Computed values

1. one Ga atom on free-standing single-layer h-BN from which one hexagonal ring of six atoms is removed: r2SCAN+rVV10 (remark: this method missed its lab check) binding strength at the deepest site, measured from the isolated atom (positive if bound) 4.54 eV, energy relative to bulk Ga at its deepest site -1.51 eV, lowest-energy-site energy with respect to an adatom on the pristine monolayer -4.22 eV
2. polar orthorhombic (Pca21) HfO2 with uncompensated vacancies on 1.56% of the O sites, (111) film at 0% biaxial strain, Hf32O63 cell, single domain, axis 1 the long one and 3 along the polarization as counted from fluorite: GGA-PBEsol (remark: not checked against measurements) d33,f along the film normal -1.60 pm/V